{"compound": "HfTi2SnC4", "space_group": "P3m1", "method": "optB88-vdW", "remark": "doubtful: it includes the strain energy of another functional's geometry", "formation energy per atom [eV per atom]": -0.12}
{"compound": "ZnHfS₂O", "space_group": "No. 9", "method": "HSE", "atomic volume [A^3/atom]": 17.5}
{"compound": "CdPtSn₂O₆", "space_group": "No. 65", "method": "r2SCAN+rVV10", "electronic density of states near the Fermi level (within about 0.2 eV) [states/eV per atom]": 0.063}
{"compound": "Na₂LiSb", "space_group": "No. 225", "method": "PET-OMat-S+D3(BJ) (machine-learned potential)", "remark": "doubtful: the cell and its end members may not have kept one structure", "E_mix (ref. Li₃Sb and Na₃Sb, both Fm3̄m) [meV per atom]": 126.1}
{"compound": "Hf₃STe₅", "space_group": "No. 156", "method": "r2SCAN+rVV10", "atomic volume [A^3/atom]": 29.3}
{"compound": "YNi₂Ge₂", "space_group": "No. 139", "method": "LAK", "electronic density of states near the Fermi level (within about 0.2 eV) [states/eV per atom]": 0.666}
{"compound": "ScPt₂In", "space_group": "No. 194", "method": "r2SCAN+D3(BJ)-ATM", "electronic density of states near the Fermi level (within about 0.2 eV) [states/eV per atom]": 0.563}
{"compound": "Hf₅VPd₄", "space_group": "No. 65", "method": "GGA-PBEsol", "ν_VRH": 0.322, "polycrystalline P-wave velocity [km/s]": 4.104, "transverse acoustic velocity vT in polycrystalline form [km/s]": 2.104, "Debye temperature from elastic constants [K]": 268.9}
{"compound": "Fr₂K₃I₂Br₃", "space_group": "No. 12", "method": "HSE", "theoretical bandgap [eV]": 4.70}
{"compound": "SrAu₂P", "space_group": "No. 119", "method": "GGA-PBEsol", "theoretical bandgap [eV]": 0.00}
{"compound": "IrRuO₄", "space_group": "No. 65", "system": "1:1 superlattice", "method": "r²SCAN", "electronic density of states near the Fermi level (within about 0.4 eV) [states/eV per atom]": 0.455, "direction-averaged Drude plasma frequency [eV]": 3.465, "product of resistivity and electron mean free path, averaged over directions [10⁻¹⁶ Ω m²]": 13.93}
{"compound": "SrAuAs", "space_group": "No. 187", "method": "AM05", "formation energy per atom [eV per atom]": -0.88}